Simulation summary

Q: What does rev-vdW-DF2 on r²SCAN+rVV10 geometries give for the reaction C=C + H2O → C(OH)-CH of one molecule with one C=C bond in hydrogenated amorphous carbon with 36 atomic percent hydrogen (simulated as C96H54) (lowest-lying among such bonds considered) (remark: barely checked against measurements; the glass is a bond-switching model; probably about 0.2 eV too low, to judge by coupled cluster on molecules)?
A: The transition-state energy (relative to the free gas and the empty glass) is 1.41 eV.

Q: What does HSE06 (partly with r²SCAN force constants) + T-matrix and Boltzmann transport give for a carbon-for-phosphorus substitution in InP (q = -1, without phonon-carrier scattering) (remark: the same calculation in r2SCAN missed its lab check on dopants that give free carriers; the defect's scattering is probably a little low)?
A: The threshold defect concentration (lowering the lattice thermal conductivity at 300 K by 10%) is 1.5e+19 cm⁻³ and the threshold defect concentration (lowering the lattice thermal conductivity at 300 K by 50%) is 2.3e+20 cm⁻³.

Task: estimate the harmonic transition-state theory on r²SCAN+rVV10//rev-vdW-DF2 result for AlHBr* -> AlBr* + H* on γ-TiAl(110) with Al termination (remark: the same calculation in rev-vdW-DF2 missed its lab check on barriers; no saddle was found on the path; the slab's lower magnetic state isn't used).
Answer: log10 of the forward rate constant in s⁻¹ (200 °C) 12.6, log10 of the forward rate constant in s⁻¹ (300 °C) 12.8, log10 of the forward rate constant in s⁻¹ (400 °C) 13.0 and log10 of the backward rate constant in s⁻¹ (300 °C, per site at unit coverages) 7.8

Q: What does r²SCAN ΔSCF give for an O atom (bonded to 3 Hf at 2.03 to 2.16 Å; 2.2 Å from the defect's centre; 4.1 Å into the amorphous HfO2 from the electrode's outer plane) at an O vacancy (4.2 Å into the amorphous HfO2 from the electrode's outer plane) in a stack of amorphous HfO2 between TiN(001) electrodes with 5.2 more O per nm² (remark: atoms' shifts narrowly missed their lab check; one small model of the interface; the stack has a lower, rebuilt form; includes a wider rearrangement of the stack; the shift's zero is unsure by a few tenths of an eV)?
A: The core-level O 1s binding-energy shift (relative to the mean line 3 to 5.5 Å from the metal in the amorphous HfO2 without the defect) is 0.52 eV.

Q: What does B2GP-PLYP-D3(BJ)//ωB97X-D3(BJ) give for gaseous RhO(OH) (name: hydroxooxorhodium) (remark: the singlet is spin-contaminated, so the true gap is probably about twice this)?
A: The electronic energy of the singlet relative to the triplet is 0.33 eV.

Task: estimate the PBE0-D3(BJ)//ωB97X-D3(BJ) result for the gas-phase dissociative electron attachment e⁻ + GeMe(OMe)3 → GeMe(OMe)2 + OCH3⁻ (remark: not checked against measurements).
Answer: thermochemical threshold energy at 0 K 2.34 eV

Q: What does B2GP-PLYP-D3(BJ)//ωB97X-D3(BJ) give for the electron-induced cleavage of a free Re(OH)3 molecule into neutral Re(OH)2, the OH⁺ fragment ion and 2 outgoing electrons (remark: not checked against measurements; includes a large, rough spin-orbit shift; a ground state's spin is unsure)?
A: The thermochemical threshold energy at 0 K is 17.06 eV.

Task: estimate the rev-vdW-DF2 result for CH3OH adsorbed on Co(0001) (remark: this method missed its lab check).
Answer: adsorption energy (negative if bound) -0.57 eV and formation energy (against CH4(g), H2O(g) and H2(g)) 0.60 eV

Task: estimate the ωB97M-V/SMD//B3LYP-D4 with 12 explicit outer waters result for aqueous [AsO(OH)3] (tetrahedral, singlet).
Answer: mean total intrinsic atomic orbital charge on the outer waters 0.14 e

Task: estimate the ωB97X-D3(BJ) result for the reactant complex of the gas-phase oxidative addition Ru(cymene) + NH3 → RuH(cymene)(NH2) (triplet; cymene: p-cymene).
Answer: N-H distance (bond that the reaction breaks) 1.01 Å, N-H Mayer bond order (bond that the reaction breaks) 0.98, Ru-N distance (bond that the reaction forms) 2.23 Å, Ru-N Mayer bond order (bond that the reaction forms) 0.32, Ru-H distance (bond that the reaction forms) 2.75 Å and Ru-H Mayer bond order (bond that the reaction forms) 0.00

Task: estimate the r2SCAN meta-GGA result for polar orthorhombic (Pca21) Hf0.5Zr0.5O2 with S on 3.12% of the anion sites (stress-free, one quasi-random Hf16Zr16O62S2 cell, uniform polarization reversal with oxygen crossing the cation planes, through Pbcm) (remark: not checked against measurements).
Answer: switching barrier 112.5 meV per formula unit, energy of the reversed state relative to the start, with the dopants left in place 1.3 meV per formula unit and spontaneous polarization (half the charge switched along c) 61.0 μC/cm²

Q: What does PBEsol on rescaled r²SCAN geometries give for a free-standing 1.48 nm diameter [110] nanowire of CuAl2 [I4/mcm] (longitudinal transport at 300 K, one 102-atom Al68Cu34 unit per period) (remark: not checked against measurements; the k-mesh may miscount a channel)?
A: The ballistic conductance (Fermi level shifted by -0.2 eV) is 8.99 G₀, the ballistic conductance (Fermi level shifted by -0.1 eV) is 11.4 G₀, the ballistic conductance (Fermi level shifted by +0.1 eV) is 11.2 G₀ and the ballistic conductance (Fermi level shifted by +0.2 eV) is 11.3 G₀.

Q: What does HSE06-D3(BJ)//r²SCAN+rVV10 with a ωB97M-V cluster correction give for the etch step (*Si)SiF3 + HF(g) + HF(g) → *SiH + HF(g) + SiF4(g) (HF breaking the last Si-Si back bond, with a second HF as the proton's relay; once the site has reacted with 2 HF) on H-covered Si(110) with one adatom bound to each topmost Si (cell area 1.25 nm²) (remark: r2SCAN+rVV10 missed its lab check on barriers; may include the relief of strain in an etched pit)?
A: The reverse barrier (from an intermediate) is 4.56 eV.

Q: What does HSE06 hybrid DFT give for the arsenic interstitial in cubic CeO2 (remark: a lower state may be missing; this method missed its lab check on levels)?
A: The zero phonon line (hole capture at charge +2) is 2.80 eV, the relaxation energy (hole capture at charge +2) is 0.86 eV, the mean phonon energy (hole capture at charge +2) is 67 meV, the lower bound on the Huang Rhys factor (hole capture at charge +2) is 12.9, the classical barrier to nonradiative capture (hole capture at charge +2) is 1.08 eV and the emission peak if radiative (hole capture at charge +2) is 1.93 eV.

Task: estimate the rev-vdW-DF2//r²SCAN+rVV10 result for bis(tert-butylimido)bis(dimethylamido)molybdenum adsorbed on a full inhibitor layer of acetic acid (bound by AcOH → C2H3O* + O* + ½ H2; 3.9 per nm²) on bare Mo(110) (1.54 nm² cell) (remark: not checked against measurements).
Answer: molecular adsorption energy (negative if bound) -0.83 eV

Q: What does harmonic transition-state theory on optB88-vdW//rev-vdW-DF2 give for NH2* + O* → NH* + OH* on CoSi2(110) (Co/Si termination) (remark: the same calculation in rev-vdW-DF2 missed its lab check on barriers)?
A: The log10 of the forward rate constant in s⁻¹ (200 °C, per site at unit coverages) is 6.5, the log10 of the forward rate constant in s⁻¹ (300 °C, per site at unit coverages) is 7.6, the log10 of the forward rate constant in s⁻¹ (400 °C, per site at unit coverages) is 8.3 and the log10 of the backward rate constant in s⁻¹ (300 °C, per site at unit coverages) is 12.6.

Task: estimate the r2SCAN meta-GGA result for an O atom (bonded to 4 Zn; 3.66 Å from the defect) at an O vacancy holding one H (charge -1; as H on metal; the missing O was bonded to 2 Ga and 2 Zn; nearest metals Ga at 1.8 Å, Ga at 2.2 Å, Zn at 2.4 Å, Zn at 2.6 Å and Zn at 2.9 Å) in amorphous In-Ga-Zn-O (In:Ga:Zn = 1:3:6) (remark: such values missed their lab check; a learned potential made the glass; metals trap two of the electrons, and in HSE06 such forms are almost never as stable as charge +1).
Answer: quadrupole coupling C_Q of ¹⁷O -1.71 MHz and field-gradient asymmetry η 0.75

Q: What does ωB97M-V//ωB97X-D3(BJ) give for the gas-phase dissociative electron attachment e⁻ + LuMe2 → LuMe + CH3⁻ (remark: not checked against measurements)?
A: The thermochemical threshold energy at 0 K is 2.00 eV.

Q: What does transition-state theory on r²SCAN+rVV10 give for H2 adsorbed on a full inhibitor layer of acetylacetone (enol) (bound by Hacac + OH* → C5H7O2* + H2O; 2.0 per nm²) on a-TiO2 with a surface OH coverage of 4.1 per nm² (A = 1.46 nm², P = 10 Pa) (remark: this method missed its lab check on layers' densities and losses; one patch of a glass that a learned potential made)?
A: The log10 of the equilibrium fractional coverage by the intact molecule, ignoring reactions (250 °C) is -7.8.

Q: What does rev-vdW-DF2 give for loss of a C atom from CCN* to the Si-terminated TaSi2(10-12) surface, leaving CN* + C* (remark: not checked against measurements; the surface itself rearranges)?
A: The reaction energy (each species adsorbed separately) is 0.68 eV.

Task: estimate the r²SCAN+rVV10 result for (Y, Ta) co-doped monoclinic HfO2 (P21/c) with 12.5% Y and 12.5% Ta on the cation sites (relaxed lattice parameters and positions (zero stress), one Hf24Y4Ta4O64 SQS, no configurational averaging).
Answer: mean Born effective charge of Y 3.93 e, mean Born effective charge of Hf 5.17 e, mean Born effective charge of Ta 6.19 e and mean Born effective charge of O -2.57 e

Task: estimate the LAK + Landauer transport result for the hcp Ru(0001) / MnP-type NiSi(010) junction (listed from the bottom up, matched at 13:3 surface cells, strained by up to 2.8%, each crystal's close-packed rows turned from the last one's by 3°) (remark: the same calculation in r2SCAN missed its lab check on sharp joins of pure metals; an idealized interface; a lower structure may exist).
Answer: specific resistance 1.73 fΩ m², mean electron reflection probability (incident from the lower Ru) 79.9 %, mean electron reflection probability (incident from the upper NiSi) 37.5 % and Landauer conductance per area 0.3398 ×10¹⁵ S/m²

Q: What does r²SCAN+rVV10 give for a C atom (in a molecule with no bond to the surface; bonded to 2 H, N and C; one of 4 alike) of intact adsorbed Zr(NEtMe)4 on amorphous SiO2 with 4.1 OH per nm² (coverage 0.69 per nm²) (remark: one small patch, and a learned potential made the glass; the surface is metastable, as it has a lower form; at best metastable, as a reacted form is lower)?
A: The bond length C-H is 1.10 Å, the bond length C-N is 1.47 Å, the bond length C-C is 1.52 Å and the height above the adsorbate-free surface's top heavy atom is 0.0 Å.

Q: What does r2SCAN meta-GGA give for a free-standing 1.41 nm thick (10-10) film of Ru [P6_3/mmc] (12-atomic-layer slab, Ru-terminated on both sides with an unrelaxed first interlayer spacing of 0.78 Å) (remark: magnetic here, unlike the bulk, perhaps spuriously; functionals differ widely on its moments)?
A: The density of states at the Fermi level is 1.03 states/(eV atom).